First-principles data

| formula | space group | case | theory | remark | average volume per atom [Å³/atom] |
|---|---|---|---|---|---|
| Sr₂Pt₃CdSb₄ | No. 115 | - | r2SCAN+SOC | - | 24.3 |
| YTi2N3 | I4/mmm | +2% biaxial strain in the (001) plane | PET-OMat-S (machine-learned potential) | - | 11.7 |
| SnPbGe3Si | Cm | Cm order with 71% unlike pairs | DFT (PBEsol) | doubtful: it relaxed to a cell whose proportions differ from the given one's by over 8% | 26.8 |
| Hg₃S₂Se | No. 186 | biaxially strained by +2% in the (0001) plane | DFT (r2SCAN) | - | 27.9 |
| Pb₃MgHg₂Te₆ | No. 65 | 4 GPa | DFT (PBEsol) | - | 28.1 |
| CoNiCuAl₂ | No. 156 | 12 GPa | DFT (r2SCAN) | - | 12.1 |
| Sn4HgSeTe4 | I4mm | - | HSEsol | - | 29.3 |
| Ta4Pd | I4/m | at 7.5 GPa | PET-OMat-S (machine-learned potential) | - | 17.0 |